Simulation summary

monoclinic CsKPH₅ (Cm, No. 8) by PET-MAD-S 1.6 (machine-learned potential) (remark: without LO-TO splitting) → ω_max(Γ) 2094 cm^-1